First-principles data

Compound & System & Functional & Remark & Intrinsic coercive field from the maximum slope of the switching path, forward [MV/cm] & Intrinsic coercive field from max. dE/dP along the path, backward switching [MV/cm] \\
\hline
polar orthorhombic (Pca21) Hf0.5Zr0.5O2 with Gd on 12.5% of the cation sites and F on 6.25% of the anion sites & mechanically free, single SQS configuration Hf14Zr14Gd4O60F4, uniform polarization flip, spacer layers turn polar and polar layers turn into spacers & DFT (r2SCAN) & the same calculation in r2SCAN+rVV10 missed its lab check; real films switch at far lower fields & 13.8 & 6.8 \\